Calculated properties

Task: estimate the r²SCAN+rVV10 result for H2 at bare θ-TaN(0001) with Ta termination (coverage 1.12 per nm², reacted: split into 2 × H (on Ta), 1 H-H bond opened) (remark: this method missed its lab check; the surface is metastable, as it has a lower form).
Answer: reactive chemisorption energy, gas-phase reference (negative = exothermic) -2.92 eV

Q: What does rev-vdW-DF2 give for the elementary step cyclo[C(CH2)CCHCHCH]* → cyclo[C(CH)CCHCHCH]* + H* on the Pt(111) surface?
A: The TS C···H distance (bond cleavage) is 1.54 angstrom, the absolute value of the transition-state imaginary frequency, frozen slab is 766 1/cm, the transition-state net Bader charge of the adsorbate is -0.09 e and the E_ZPE(TS) − E_ZPE(IS) is -0.15 eV.

Q: What does RPBE//rev-vdW-DF2 give for *CH3CH2CH2C → *CH3CH2CHC + *H on Mo3Si(110) (Si-terminated) (remark: not checked against measurements)?
A: The reaction energy for separately adsorbed reactants and products is 0.37 eV.

Task: estimate the transition-state theory on HSE06-D3(BJ)//r²SCAN+rVV10 result for (cyclopentadienyl)tris(dimethylamido)hafnium adsorbed on a full inhibitor layer of acetic acid (bound by AcOH + OH* → C2H3O2* + H2O; 6.7 per nm²) on amorphous HfO2 with 6.7 OH per nm² (1.19 nm² cell, gas at 10 Pa) (remark: not checked against measurements; one patch of a glass that a learned potential made; with estimated vibrations).
Answer: lg θeq for molecular adsorption at 250 °C, with no reactions considered -7.1

Q: What does r²SCAN on HSE06 geometries give for the Si_{i} defect in zinc-blende Si0.5Ge0.5 (an ordered alloy, charge +1, spin 1/2, about C1 symmetry, nucleus: Si with 5 Ge at 2.37 to 2.69 Å, 4.88 Å from the atom with the most spin) (remark: this charge is never the stable one; sensitive to the k-mesh)?
A: The spin-up minus spin-down electron count in the atom's Voronoi cell is 0.040 electrons.

Task: estimate the r²SCAN ΔSCF result for an O atom (neighbours Ga at 1.88 Å (which has 4 O), In at 2.10 Å (6 O), Zn at 2.22 Å (5 O), In at 2.36 Å (5 O); 2.82 Å from the defect) at an O vacancy (charge +2; the missing O was bonded to 1 In, 1 Ga and 2 Zn; nearest metals In at 2.3 Å, Zn at 2.4 Å, Zn at 2.5 Å, Ga at 2.8 Å and Zn at 3.4 Å) in underdense amorphous InGaZnO4 of density 5.24 g/cm³ (remark: not checked against measurements; a learned potential made the glass; without the cell's charged background, about 0.2 eV higher per unit of positive charge).
Answer: XPS chemical shift ΔEb of the O 1s level relative to its mean in the defect-free film 0.29 eV

Q: What does TASK give for an N DB with two Ga back bonds and one Al back bond near the Si3N4/Al0.25Ga0.75N interfaces on the polar faces (d = 1.1 Å into Al0.25Ga0.75N, interface 2: N-polar Al0.25Ga0.75N(000-1)/Si3N4) (remark: one site in one model; shallow levels aren't counted)?
A: The most stable defect charge state with the Fermi energy at the valence-band maximum of Al0.25Ga0.75N is 0.00 e and the q(EF = E_CBM), Al0.25Ga0.75N is -1 e.

Task: estimate the r²SCAN+rVV10 result for the etch step (*Si)3Si• + Cl2(g) → (*Si)3SiCl + Cl(g) (the dangling bond taking Cl from Cl2) on Si(111) surface with each topmost Si atom bonded to one H atom (computational cell spanning 1.15 nm² in the surface plane) (remark: without the halogen atom's spin-orbit coupling).
Answer: vibrational zero-point correction to ΔE_ads of the unreacted molecule 0.01 eV

Task: estimate the DD-r²SCAN result for the C_{O} defect in ZnO (charge-state-specific ground-state geometry) (remark: not checked against measurements).
Answer: acceptor ionization energy (0/-) 2.73 eV, linear pressure coefficient of ε(0/-1) − E_VBM -3 meV/GPa and linear pressure coefficient of E_CBM − ε(0/-1) 18 meV/GPa

Task: estimate the HSE06 ΔSCF on r²SCAN+rVV10 geometries result for a Cl atom (in C3H8ClOSi; bonded to Si; accepting an H bond from O) of the adsorbed product of the step O-Si(nPr)Cl2* + H2O → O-Si(nPr)Cl(OH)* + HCl (earlier: Si(nPr)Cl3 binds at O-H and loses Cl as HCl) on amorphous SiO2 bearing 4.1 OH groups per square nanometer (θ = 0.69 nm⁻²) (remark: its lab check passed, but had no case like this; one small patch, and a learned potential made the glass; the surface is metastable, as it has a lower form; the product may have lower forms).
Answer: binding energy Eb of the chlorine 2p3/2 level with respect to the vacuum level of the surface without adsorbates (calibrated to one measured line) 205.57 eV

Task: estimate the RPBE ΔSCF on r²SCAN+rVV10 geometries result for a surface Mo atom (bonded to 10 Mo, and to C and Al of the adsorbate; 0.2 Å above the adsorbate-free surface's top heavy atom) beside the adsorbed product of the step AlMe3 → AlMe2* + Me* on adsorbate-free Mo(110) (θ = 0.89 nm⁻²) (remark: its lab check passed, but had no case like this; the product may have lower forms).
Answer: Fermi-referenced Mo 3d5/2 XPS binding energy calibrated to a single measured peak 227.90 eV and ΔEB(Mo 3d5/2) relative to the substrate line 0.01 eV

Task: estimate the scalar-relativistic MP2 result for an isolated pair of neutral Cl and Ir atoms (lowest electronic state found, head-on collision, by centre-of-mass energy) (remark: not checked against measurements; lacks spin-orbit coupling, which matters here).
Answer: internuclear separation at closest approach for E = 1 eV 1.658 angstrom, internuclear separation at closest approach for E = 3 eV 1.598 angstrom, internuclear separation at closest approach for E = 10 eV 1.467 angstrom, internuclear separation at closest approach for E = 30 eV 1.288 angstrom and internuclear separation at closest approach for E = 100 eV 1.053 angstrom

Q: What does PBE0-D3(BJ)//ωB97X-D3(BJ) give for the SnCl4⁻ + H2O channel of dissociative attachment to SnCl4(OH2) in the gas phase (remark: not checked against measurements)?
A: The thermochemical threshold at 0 K is -2.25 eV.

Q: What does DFT (r2SCAN) give for a stack of orthorhombic Hf0.5Zr0.5O2 between TiN(111) electrodes (interface 1) (remark: one small model of the interface)?
A: The metal gate/oxide interface bond density for Ti-O bonds is 22.6 per nm², the average length of interfacial Ti-O bonds between electrode and oxide is 2.17 angstrom, the metal gate/oxide interface bond density for Ti-Zr bonds is 5.0 per nm² and the average length of interfacial Ti-Zr bonds between electrode and oxide is 3.30 angstrom.

Task: estimate the harmonic transition-state theory on rev-vdW-DF2 result for the reaction Sc(Me-amd)* → Sc(CH3NC(CH3)NCH2)* + H* on Sc/Si-terminated ScSi(010) (axes c < a < b) (Me-amd: N,N'-dimethylacetamidinate) (remark: this method missed its lab check on barriers; the barrier may be too low, as DFT didn't follow the whole path).
Answer: base-10 logarithm of the per-site reverse rate constant in s⁻¹ at 300 °C and unit coverages 5.0

Q: What does RPBE ΔSCF on r²SCAN+rVV10 geometries give for an Al atom (bonded to 3 Cl, and to Si of the surface) of intact adsorbed AlCl3 on bare NiSi(010), in the setting Pnma, whose b is the shortest axis (coverage 0.89 per nm²) (remark: its lab check passed, but had no case like this; the thin slab distorts; the surface is metastable, as it has a lower form; its calibration, in a metal, may not carry over)?
A: The Fermi-referenced Al 2p3/2 XPS binding energy calibrated to a single measured peak is 74.07 eV.

Q: What does transition-state theory on r²SCAN+rVV10 give for the reaction Si-O + H2O → Si-OH + H-O of one molecule with one Si-O bond in organosilicate glass (SiCOH) with CH3/Si = 1/3 (Si30C10O55H30 model) (one bond chosen as representative, 1.6 Å long, coordination 4 O at the attacked Si and 2 Si at the leaving O, angle at that O 145°) (remark: not checked against measurements; the glass is a bond-switching model; no tunnelling or back reaction)?
A: The log10(A/s⁻¹) at 900 °C (ZPE term included in A) is 11.4.

Q: What does r²SCAN with spin–orbit coupling give for bcc Rb (cell and coordinates from the r²SCAN meta-GGA)?
A: The ρλ at constant λ is 26.4 ×10⁻¹⁶ Ω m².

Q: What does DFT (PBEsol) give for F_{i} migration in B1 TiC (path: the lowest for long-range travel) (remark: a rival form or path lies close; not checked against measurements)?
A: The Em(ΔV/V0 = -1.5%, hydrostatic strain) is 4.955 eV, the Em(ΔV/V0 = +1.5%, hydrostatic strain) is 4.813 eV, the migration energy at -2% biaxial strain in the (001) plane for the most favorable orientation is 4.795 eV, the migration energy at +2% biaxial strain in the (001) plane for the most favorable orientation is 4.450 eV, the minimum hopping barrier among orientations at ε = -1% under uniaxial stress σ ∥ [100] is 4.771 eV and the minimum hopping barrier among orientations at ε = +1% under uniaxial stress σ ∥ [100] is 4.774 eV.

Task: estimate the r²SCAN+rVV10 result for trichloro(cyclopentadienyl)hafnium adsorbed on amorphous TiO2 surface bearing 4.1 OH groups per nm² (cell footprint 1.46 nm²) (remark: one patch of a glass that a learned potential made).
Answer: shortest distance from the molecule's Hf to the surface's O 2.20 angstrom, shortest distance from the molecule's Cl to the surface's Ti 2.54 angstrom, maximum Hf-Cl bond elongation upon adsorption 15 % and sum of the Bader net atomic charges over the adsorbed molecule -0.02 e

Q: What does ωB97M-V//ωB97X-D3(BJ) give for the gas-phase dissociative electron attachment e⁻ + CuCp(py) → Cu(py) + Cp⁻ (py: pyridine) (remark: not checked against measurements)?
A: The thermochemical threshold at 0 K is 1.55 eV.

Q: What does rev-vdW-DF2//r²SCAN+rVV10 give for the reaction O-H* + RuCpEt(CO)2 → O-RuEt(CO)2* + CpH (RuCpEt(CO)2 = dicarbonyl(cyclopentadienyl)(ethyl)ruthenium) on beta-Si3N4 (0001) with 6.0 OH and 6.0 NH groups per nm² (cell footprint 1.50 nm²) (remark: r2SCAN+rVV10 missed its lab check on barriers; the slab has a lower form)?
A: The reaction barrier from the adsorbed state is 1.62 eV and the transition-state energy relative to the separated reactants is 1.04 eV.

Task: estimate the CCSD(T)//ωB97X-D3(BJ) result for cleavage of the In(SH)–SH bond in gas-phase In(SH)2 (remark: not checked against measurements).
Answer: bond cleavage energy at 0 K 1.32 eV

Q: What does hybrid DFT (HSE06) give for a Ge atom (bonded to 2 Si at 2.36 to 2.43 Å and 1 Ge at 2.41 Å; 0.0 Å from the defect's centre; 1.7 Å into the Si0.5Ge0.5 from the interface) at a Ge dangling bond (backed by two Si and one Ge) (charge +1; 1.7 Å into the Si0.5Ge0.5 from the interface) in a stack of SiO2/Si0.5Ge0.5(001) stack (unstrained substrate) (remark: one small model of the interface; the alloy is an ordered stand-in)?
A: The net charge on Ge from ground-state IAO population analysis is 0.20 e.